First-principles data

compound & symmetry & system & functional & remark & result \\
\hline
Si(111) with a monolayer of H (one on each outermost Si atom) & - & etch step (*Si)SiF3 + HCl(g) → *SiH + SiClF3(g) (HCl breaking the last Si-Si back bond), 1.15 nm² cell & transition-state theory on r2SCAN+rVV10 & this method missed its lab check on barriers & base-10 logarithm of the reaction rate in s⁻¹ per unoccupied site, starting from the gaseous reactant at 1 Torr and 25 °C -20.8; base-10 logarithm of the reaction rate in s⁻¹ per unoccupied site, starting from the gaseous reactant at 1 Torr and 250 °C -10.9; base-10 logarithm of the reaction rate in s⁻¹ per unoccupied site, starting from the gaseous reactant at 1 Torr and 600 °C -5.5; common logarithm of the rate coefficient in s⁻¹ for crossing the barrier from the adsorbed state at 25 °C -14.4; common logarithm of the rate coefficient in s⁻¹ for crossing the barrier from the adsorbed state at 250 °C -3.5 \\
methylated amorphous SiO2 (a model of SiOCH), with 2.8 Si-CH3 and 1.4 OH per nm² & - & inhibitor layer of chlorotrimethylsilane (bound by SiMe3Cl + H* → SiC3H9* + HCl), 1.45 nm² cell & HSE06-D3(BJ)//r2SCAN+rVV10 & r2SCAN+rVV10 missed its lab check on layers' densities and losses; another form might fill its gaps; one patch of a glass that a learned potential made; the slab may have a lower form; this layer may not form & θ_sat, until sites run out or further molecules gain over 0.5 eV less than the first 0.7 molecules per nm² \\
CO on O-precovered Ru(10-15) (14.8 O/nm²) & - & 1.35 nm² cell & RPBE//rev-vdW-DF2 & the same calculation in rev-vdW-DF2 missed its lab check on clean surfaces; the search may have missed a lower arrangement of the layer & ΔE_ads (negative for stable adsorption) -0.58 eV; adsorption energy penalty vs. the clean surface (positive = weaker binding) 0.84 eV \\
IGZO & R3m & W at the In position (W_{In}), ordered model, charge +3, no free-carrier scattering, 1e20 defects/cm³, 300 K, relaxation-time approximation & PBEsol (partly with r2SCAN force constants) + T-matrix and Boltzmann transport & the same calculation in r2SCAN missed its lab check on dopants that give free carriers; the defect's scattering is probably a little low; the change in the bonds probably reaches beyond the atoms calculated; the real, disordered material conducts heat much less well & phonon frequency at 50% thermal conductivity accumulation 1.2 THz; phonon mean free path at 50% cumulative thermal conductivity 290 nm \\
ruthenium monoaluminide & Pm-3m & in compression along [111], other stresses relaxed & r²SCAN & past the first instability in r2SCAN & ε_trans (⊥ load, ⊥ [1-10]) at ε_axial = −12% 3.0 %; ε_trans (⊥ load, ⊥ [1-10]) at ε_axial = −14% 3.6 %; ε_trans (⊥ load, ⊥ [1-10]) at ε_axial = −16% 4.3 %; ε_trans (⊥ load, ⊥ [1-10]) at ε_axial = −18% 5.0 %; ε_trans (⊥ load, ⊥ [1-10]) at ε_axial = −20% 5.9 %; ε_trans (⊥ load, ⊥ [1-10]) at ε_axial = −22% 6.7 % \\
surface reaction SiH2F_ads → SiHF_ads + H_ads on single-crystal Mo(111) & - & - & RPBE//rev-vdW-DF2 & - & activation energy from the adsorbed reactant 0.30 eV \\
unsupported 8-cation-layer (111) slab cleaved from ferroelectric o-HfO2 (Pca21) & - & polar axis c, with 4 × (O replaced by 2 F) on each face per 45 Å² cell & r2SCAN+rVV10 & not checked against measurements; includes the effect of the field from its faces' net charge & half the slab's total excess 2D stress along the 7.11 Å lattice vector (tensile positive) -0.76 N/m; half the slab's total excess 2D stress perpendicular to the 7.11 Å lattice vector (tensile positive) 0.69 N/m; magnitude of the shear component of the excess stress per face along the 7.11 Å axis 0.54 N/m \\
rutile germanium oxide & P42/mnm & N interstitial defect (N_{i}), in the lowest form on its migration path & r²SCAN & not checked against measurements & lowest principal value of the elastic dipole tensor for q = -1, EF = E_VBM (positive = expansive) 10.0 eV; intermediate principal value of the force dipole tensor (elastic dipole, positive for dilation of the crystal) in the -1 charge state, EF at the valence band top 15.8 eV; highest principal component of the elastic dipole tensor, P_max (charge state -1, Fermi level at the valence band maximum, positive for expansion of the host) 35.6 eV \\
gas-phase reaction AlH3(NEtMe2) → AlH3 + NEtMe2 & - & - & ωB97M(2)//PBE0-D3(BJ) & this method missed its lab check & BDE at 298 K 133.9 kJ/mol \\
Cu(111) (clean surface) & - & reaction [C4H9S]* + Si2Cl6 → Cl* + [C4H9S]Si(SiCl3)Cl2 at a full inhibitor layer of butanethiol (bound by BuSH → C4H9S* + ½ H2; 6.1 per nm²), 1.48 nm² cell, gas at 10 Pa & transition-state theory on optB88-vdW//r2SCAN+rVV10 & not checked against measurements; a surface atom is drawn up, over an unknown barrier; an inhibitor lifts off the surface, over an unknown barrier; from a constrained structure, not a true saddle; with estimated vibrations & log10[k(400 °C)/s⁻¹] for the adsorbed precursor state reacting -7.3 \\
Al(CH3)3* fragmentation step giving Al(CH3)2* + CH3* on an Rh(111) slab & - & - & r2SCAN+rVV10//rev-vdW-DF2 & this method puts whole depositions too far uphill; the slab's lower magnetic state isn't used & energy of reaction with all species adsorbed separately -0.24 eV \\